Simulation summary

Crystal, Space group, System, Functional, Remark, Result
rhombohedral AgSb2Se4, "R-3m, no. 166", same cell size and shape as AgSb2Te4, rev-vdW-DF2, -, density of states within about 0.2 eV of the Fermi level 0.505 states/eV per atom
VZrCN, R3m, -0.5% uniaxial strain along [0001], DFT-PBEsol, -, "density of states within about 0.2 eV of the Fermi level 0.441 states/eV per atom; mean Fermi velocity 4.106 10⁵ m/s; energy relative to the unstrained cell 0.337 meV/atom; uniaxial stress, positive in tension -2.063 GPa"
monoclinic PtPd3P, "C2/m, no. 12", +2% biaxial (001) strain at constant perpendicular cell length, DFT-HSE06, -, density of states within about 0.2 eV of the Fermi level 0.286 states/eV per atom
A15 vanadium-gallium, "Pm-3n, no. 223", spin polarisation off, DFT-r2SCAN, -, density of states within about 0.2 eV of the Fermi level 1.678 states/eV per atom
tetragonal Ti2CoAg, "I4/mmm, no. 139", -, DFT (LDA), -, density of states within about 0.2 eV of the Fermi level 1.256 states/eV per atom; largest spin moment on one atom 0.000 μB
rhombohedral FeMn, "R-3m, no. 166", -, BEEF-vdW, not the ground state; doubtful, density of states within about 0.2 eV of the Fermi level 1.785 states/eV per atom; mean Fermi velocity 2.922 10⁵ m/s; energy relative to the Pmma structure 85.35 meV/atom
hexagonal MoRuCo, "P63/mmc, no. 194", -, DFT-PBEsol, "doubtful: the average over energy may be far from the value at the Fermi level itself, and can even change the other way", density of states within about 0.2 eV of the Fermi level 0.678 states/eV per atom
tetragonal W3Ag2Ni, "P4/mmm, no. 123", -, DFT (LDA), -, density of states within about 0.2 eV of the Fermi level 0.763 states/eV per atom
orthorhombic WMoRuCu, "Pmm2, no. 25", -, DFT-HSE06, -, density of states within about 0.2 eV of the Fermi level 0.514 states/eV per atom; mean Fermi velocity 5.725 10⁵ m/s
cubic TaRuCu4, "F-43m, no. 216", -, DFT-r2SCAN, -, density of states within about 0.2 eV of the Fermi level 0.596 states/eV per atom; shear modulus (Hill average) 81.86 GPa; Young's modulus (Hill average) 218.7 GPa; elastic constant C11 363.8 GPa; elastic constant C12 151.2 GPa; elastic constant C44 68.67 GPa
tetragonal Ti3Mo2Cu, "P4/mmm, no. 123", -, r2SCAN-L, -, density of states within about 0.2 eV of the Fermi level 1.144 states/eV per atom
tetragonal LuScSi, "I4/mmm, no. 139", (001) plane strained biaxially by -1%, DFT-r2SCAN, -, "density of states within about 0.2 eV of the Fermi level 1.009 states/eV per atom; energy relative to the unstrained cell 2.891 meV/atom; mean in-plane stress, positive in tension -1.753 GPa"
Ru (ruthenium metal), -, +0.75% uniaxial deformation along [11-20], LAK, -, "density of states within about 0.2 eV of the Fermi level 0.833 states/eV per atom; mean Fermi velocity 6.359 10⁵ m/s; energy relative to the unstrained cell 1.167 meV/atom; uniaxial stress, positive in tension 3.312 GPa"
monoclinic Ti4Mo3, "Cm, no. 8", (010) plane strained biaxially by -2%, HSE12, -, density of states within about 0.2 eV of the Fermi level 0.679 states/eV per atom
Ti3Si5Ge, C2, -, DFT-r2SCAN, -, density of states within about 0.2 eV of the Fermi level 0.390 states/eV per atom
trigonal WSe2 (tungsten diselenide), "P-3m1, no. 164", under 8 GPa pressure, DFT (LDA), -, density of states within about 0.2 eV of the Fermi level 0.334 states/eV per atom; mean Fermi velocity 5.217 10⁵ m/s; enthalpy relative to the P-6m2 structure 141.8 meV/atom
orthorhombic LiMoPO, "Pmma, no. 51", (100) plane strained biaxially by +2.4%, DFT-PBEsol, -, "density of states within about 0.2 eV of the Fermi level 0.648 states/eV per atom; energy relative to the unstrained cell 7.451 meV/atom; mean in-plane stress, positive in tension 3.599 GPa"
tetragonal NiAuSb4, "P4/mmm, no. 123", -, TM, -, density of states within about 0.2 eV of the Fermi level 0.404 states/eV per atom
monoclinic GeSe3, "P21/m, no. 11", (001) plane strained biaxially by -1.6%, rev-vdW-DF2, -, "density of states within about 0.2 eV of the Fermi level 0.130 states/eV per atom; energy relative to the unstrained cell 2.584 meV/atom; mean in-plane stress, positive in tension -1.024 GPa"
cubic WGaCl6, "F-43m, no. 216", -, r2SCAN+SOC, -, density of states within about 0.2 eV of the Fermi level 0.892 states/eV per atom
tetragonal Np2Rh2Sn, "P4/mbm, no. 127", +2% uniaxial deformation along [001], DFT-r2SCAN, -, "density of states within about 0.2 eV of the Fermi level 0.908 states/eV per atom; spin polarisation near the Fermi level 49.94 %; largest spin moment on one atom 3.348 μB; energy relative to the unstrained cell 2.151 meV/atom; uniaxial stress, positive in tension 1.708 GPa"
tetragonal MgZr3N4, "I4/mmm, no. 139", -, DFT-PBEsol, -, density of states within about 0.2 eV of the Fermi level 0.220 states/eV per atom
tetragonal YAg2Ga2, "I4/mmm, no. 139", under 7.5 GPa pressure, vdW-DF, -, density of states within about 0.2 eV of the Fermi level 0.510 states/eV per atom
Ta2GaC MAX phase, -, under 16 GPa pressure, DFT (LDA), -, density of states within about 0.2 eV of the Fermi level 0.350 states/eV per atom